Simulation summary

We ran PET-OMat-S (machine-learned potential) on AlIn2GaP3As (P1) and found that its energy of mixing from In3GaP3As and Al3GaP3As in the Cm structure is 7.037 meV/atom.
When Al3In3Ga2P6As2 (P1) is calculated with r²SCAN+rVV10 (remark: doubtful: it includes the strain energy of another functional's geometry), the energy of mixing from In3GaP3As and Al3GaP3As in the Cm structure is 2.937 meV/atom.
We ran HSE06+D3(BJ) on Al2InGaP3As (Cm) (remark: doubtful: it includes the strain energy of another functional's geometry) and found that its energy of mixing from In3GaP3As and Al3GaP3As in the Cm structure is 9.099 meV/atom.